Au substituting for Ni (6-fold site) in PuNi5 in P6/mmm (1 in 30) was studied in PBEsol, where its DOS within ~0.4 eV of EF equals 1.900 states/eV per atom, its spin polarization near the Fermi level equals 71.56 %, its net magnetic moment of the simulation cell (spin only) equals 18.92 μ_B and its largest single-site spin moment (m_max) equals 4.453 μ_B. Ir-site Ni (Ni_Ir) in Hf2 Ir1 Ta1 in #123 (1 in every 8 substituted) was studied in r²SCAN, where its DOS within ~0.4 eV of EF equals 0.791 states/eV per atom. Within r2SCAN+SOC, BaPd4Bi2 in P42/mnm is found to have a DOS within ~0.4 eV of EF of 0.536 states/eV per atom. Within LDA, Al1 Fe2 Si1 in #221 is found to have a DOS within ~0.4 eV of EF of 0.845 states/eV per atom. Within r²SCAN, a neutral native O interstitial (O_i) in Ag2 La1 O4 in #88 (28-atom simulation cell) is found to have a DOS within ~0.4 eV of EF of 0.388 states/eV per atom. Within vdW-DF3-opt1, Ta-site Na (Na_Ta) (site 2 of 2) in 4H(b)-TaSe2 (x_Na = 25%) is found to have a DOS within ~0.4 eV of EF of 0.597 states/eV per atom. Within rVV10, Pu-site Cd (Cd_Pu) in Br3 Pu1 in #63 (1 in every 6 substituted) (remark: doubtful) is found to have a DOS within ~0.4 eV of EF of 0.979 states/eV per atom and a spin polarization near the Fermi level of 99.91 %. Pt-site Ag (Ag_Pt) in Ni9 Pd2 Pt1 in #123 (1 in every 4 substituted) was studied in r2SCAN+rVV10, where its DOS within ~0.4 eV of EF equals 1.109 states/eV per atom, its spin polarization near the Fermi level equals -73.73 %, its net magnetic moment of the simulation cell (spin only) equals 32.2 μ_B and its largest single-site spin moment (m_max) equals 0.874 μ_B. Ag1 Cu1 Ti2 Zr2 in #99 was studied in MS-B86bl, where its DOS within ~0.4 eV of EF equals 0.883 states/eV per atom and its E_mix (ref. ZrTiAg and ZrTiCu, both P4/nmm) equals 7.652 meV/atom. Within HSE06, Nb substituting for Zr in Zr4AuAs in P4/mcc (1 in 16) is found to have a DOS within ~0.4 eV of EF of 0.582 states/eV per atom. Within TM, Mo2 S1 Se7 Ti1 W1 in #1 (two widely spaced dopants) is found to have a DOS within ~0.4 eV of EF of 0.364 states/eV per atom. Within rVV10, Pt2 Se3 Te1 in #6 is found to have a DOS within ~0.4 eV of EF of 0.340 states/eV per atom.